- clean (110) surface of GaAs, surface Ga atom (bonded to 3 As, and to O of the adsorbate; 0.3 Å below the adsorbate-free surface's top heavy atom) beside the adsorbed product of the step MeOH → OMe* + H* (MeOH dissociates at a bond to H), at a coverage of 0.74/nm²: r2SCAN ΔSCF on r2SCAN+rVV10 geometries (remark: its lab check passed, but had no case like this; its calibration, in a metal, may not carry over; the product may have lower forms) Ga 2p3/2 BE (vs. E_vac of the adsorbate-free surface, one-point calibration to experiment) 1121.61 eV
- uncovered (110) face of tantalum, Ga atom (in C2H6Ga; bonded to 2 C, and to 4 Ta of the surface) of the adsorbed product of the step GaMe3 → GaMe2* + Me*, at a coverage of 0.81/nm²: PBEsol ΔSCF on r2SCAN+rVV10 geometries (remark: its lab check passed, but had no case like this; its calibration, in a metal, may not carry over; the product may have lower forms) EB(Ga 2p3/2) (EF = 0, calibrated to one experimental line) 1116.15 eV
- clean β-Ga₂O₃(010) surface, surface Ga atom (bonded to 3 O, and to F of the adsorbate; 0.1 Å below the adsorbate-free surface's top heavy atom; Ga-O 1.76 to 1.87 Å, Ga-adsorbate F 1.97 Å) beside reacted HF (split into F (on Ga) and H (on O)), at a coverage of 0.73/nm²: HSE06 ΔSCF on r2SCAN+rVV10 geometries (remark: its lab check passed, but had no case like this; the surface is metastable, as it has a lower form; its calibration, in a metal, may not carry over; other products may be lower) Ga 2p3/2 BE (vs. E_vac of the adsorbate-free surface, one-point calibration to experiment) 1123.49 eV
- GaN(10-10), with one F on each top Ga and one H on each top N, surface Ga atom (bonded to 3 N, and to Cl of the adsorbate; 1.6 Å below the adsorbate-free surface's top heavy atom) beside reacted HfCl4 (turned into Cl4FHf (with F from the slab, on F and Ga)), at a coverage of 1.01/nm²: PBEsol ΔSCF on r2SCAN+rVV10 geometries (remark: its lab check passed, but had no case like this; its calibration, in a metal, may not carry over; other products may be lower) Ga 2p3/2 BE (vs. E_vac of the adsorbate-free surface, one-point calibration to experiment) 1123.83 eV